- monoclinic Ba₂NbF₈ in Cm: r2SCAN and HSE06 highest electromechanical coupling k² in the thickness-shear mode 1.5 %, thin-film piezo coefficient e31f (max.) 0.32 C/m2, maximum harvesting FOM (e31,f)²/(ε_0ε_r) 1.2 GPa
- Cd3Te2Se in Cc: r2SCAN+rVV10 and r2SCAN highest electromechanical coupling k² in the thickness-shear mode 0.9 %, thin-film piezo coefficient e31f (max.) 0.14 C/m2, maximum harvesting FOM (e31,f)²/(ε_0ε_r) 0.2 GPa